compound; space group; functional; position of the strongest infrared absorption line [cm^-1]; integrated intensity of the strongest infrared band [km/mol per formula unit]; total integrated infrared absorption intensity per unit volume [km/mol per Å³]; fraction of the total IR intensity in the strongest line [%]; frequency of the highest optical mode at q = 0 neglecting LO–TO splitting [cm^-1]
Ca2BeN2; I4/mmm, no. 139; r2SCAN; 264; 1881; 61.34; 42; 1228
RbAg2FeV2O8; P-3, no. 147; r2SCAN+U; 729; 6853; 70.74; 50; 925